Calculated properties

Compound	Space group	Case	Theory	Frequency of the softest zone-centre optic mode with a machine-learning interatomic potential (negative when imaginary) [cm⁻¹]	ω_max(Γ) (MLIP, no LO-TO splitting) [cm⁻¹]	Minimum phonon frequency over cell-doubling q-points with a machine-learned interatomic potential (negative values denote imaginary frequencies) [cm⁻¹]	MLIP minimum phonon frequency ω_min (negative if imaginary, otherwise 0) [cm⁻¹]	Phonon ω_max (MLIP) [cm⁻¹]	Mean phonon frequency ⟨ω⟩ (MLIP) [cm⁻¹]
BePt2PdCa2	C2/m, monoclinic	element: Be	a learned potential, harmonic, on a structure that the potential relaxed and DFT didn't	86	307	47	0	391	176
AlMnSr2AsO3	P4/nmm, tetragonal	-	PET-OMat, harmonic (on a structure that the potential relaxed and DFT didn't)	64	688	34	0	688	279
sodium zinc phosphate	Cmcm, orthorhombic	-	a learned potential, harmonic, on a structure that the potential relaxed and DFT didn't	76	1087	37	0	1166	448
Ti5As6	P-31m	-	a learned potential, harmonic, on a structure that the potential relaxed and DFT didn't	104	326	66	0	326	192